Calculated properties

rutile TiO2 with 1 La for Ti and 1 interstitial Li in 8 formula units, lowest arrangement found, stress-free, space group P1, the ideal rutile cell's axes a ≤ b by r²SCAN+rVV10 (remark: not checked against measurements; the rutile cell is partly reconstructed; undoped rutile TiO2 comes out much too soft; includes local shifts around the defects) -> site-averaged Ti polar displacement δa 0.059 Å, polar displacement parallel to b averaged over titanium sites 0.088 Å, average polar displacement of Ti along c 0.035 Å
H_i defect in amorphous Ga-Zn oxide, cation ratio Ga:Zn = 5:1, 174-atom model no. 3 by HISS + transition-state theory with r²SCAN prefactors (remark: a learned potential made the glass; the activation energy is too high, to judge by measurements) -> log10 of the effective defect diffusivity in cm²/s at 100 °C, Fermi level at the conduction band minimum, including trapping at charge -1 -28.0, log10 of the effective defect diffusivity in cm²/s at 200 °C, Fermi level at the conduction band minimum, including trapping at charge -1 -22.4, log10 of the effective defect diffusivity in cm²/s at 300 °C, Fermi level at the conduction band minimum, including trapping at charge -1 -18.7, log10 of the effective defect diffusivity in cm²/s at 400 °C, Fermi level at the conduction band minimum, including trapping at charge -1 -16.0
silica (space group P3121, trigonal), α-quartz structure, uniaxial tension along [10-1-1], all other stress components relaxed by DFT (r2SCAN) (remark: the indices depend on the axes' setting, which may be turned 180° about c from the usual one) -> volume change at 1% tensile strain 1.1 %, volume change at 2.5% tensile strain 3.0 %, volume change at 3.8% tensile strain 4.6 %, volume change at 4.4% tensile strain 5.6 %, volume change at 4.7% tensile strain 6.0 %
tetragonal PbTiO3 (space group P4mm), interstitial Zn by hybrid DFT (HSE06) (remark: a lower state may be missing; a further charge may be stable; this method missed its lab check) -> highest thermodynamically stable charge state 2 e, lowest stable charge state 0.00 e
dissociative electron attachment to gas-phase IrF3(NH2) yielding IrF2(NH2)⁻ + F by r²SCAN-D4//ωB97X-D3(BJ) (remark: not checked against measurements) -> thermodynamic threshold energy at 0 K 2.21 eV
a-InGaZnO (In:Ga:Zn = 1:1:4), Zn atom (bonded to 4 O at 1.92 to 2.06 Å), pristine, quenched model 4 by HSE06 on r²SCAN geometries (remark: such values missed their lab check; a learned potential made the glass) -> nuclear quadrupole coupling constant C_Q of ⁶⁷Zn -20.4 MHz
3C-silicon carbide (space group F-43m, cubic), Si vacancy next to O substituting for C (V_Si–O_C), 3C polytype, charge -1, spin 1/2, about Cs symmetry, nucleus: Si with 4 C at 1.83 to 1.91 Å, 1.83 Å from the atom with the most spin, mean of 2 alike by r²SCAN on HSE06 geometries -> spin density integrated over the atom's Voronoi cell 0.007 electrons
Fe–Ge pair (neutral atoms, isolated), lowest-energy state found, classical scattering from the repulsive branch, as a function of c.m. collision energy by scalar-relativistic ωB97M-V (remark: not checked against measurements) -> transport cross-section σtr at E = 100 eV 3.61 Å², transport cross-section σtr at E = 300 eV 2.25 Å², transport cross-section σtr at E = 1000 eV 1.17 Å², transport cross-section σtr at E = 3000 eV 0.594 Å²
free-standing (001) slab of polar orthorhombic (Pca21) HfO2 with 2 cation layers, polarization along c, 1 OH⁻ adsorbed on the positive surface and 1 H⁺ on the negative surface per 26 Å² cell by one-shot HSE06 on r²SCAN+rVV10 orbitals and geometries (remark: not checked against measurements) -> surface formation energy (mean of both faces, relative to the crystal and free H2O at 0 K) 1.15 J/m2, energy with respect to the bulk monoclinic (P21/c) phase and isolated H2O at 0 K 1010.3 meV per cation, parent bulk phase energy with the monoclinic (P21/c) bulk set to zero 71.9 meV per cation
tetragonal (P42/nmc) Hf0.5Zr0.5O2 with Al on 6.25% of the cation sites and Ta on 6.25% of the cation sites, clamped to the polar phase's (001) plane at -2% biaxial strain, in its own lowest orientation, one quasi-random Hf14Zr14Al2Ta2O64 cell by r²SCAN+rVV10 (remark: the tetragonal cell is distorted, and is tetragonal only on average) -> effective CN of Al 4.0, average bond length of Al 1.795 Å, effective CN of Hf 6.5, average bond length of Hf 2.118 Å, effective CN of Zr 6.1, average bond length of Zr 2.117 Å
La-Ta co-doped m-Hf0.5Zr0.5O2 (P21/c), 3.12 cat% La and 3.12 cat% Ta, zero stress, one Hf15Zr15LaTaO64 special quasirandom structure (SQS) by DFT (r2SCAN) (remark: not checked against measurements) -> ε∞ (mean) 4.73
a-InGaZnO (In:Ga:Zn = 3:1:1), O atom (bonded to 1 In and 3 Zn; to 1 In and 2 Zn without the defect; 2.64 Å from the defect) at interstitial H (charge -1; as H on metal; nearest metals Zn at 1.7 Å, In at 1.9 Å, Zn at 2.5 Å, Ga at 3.0 Å and In at 3.1 Å) by LAK on r²SCAN geometries (remark: such values missed their lab check; a learned potential made the glass; usually not the lowest form at this charge) -> C_Q (e²qQ/h) of ¹⁷O 3.95 MHz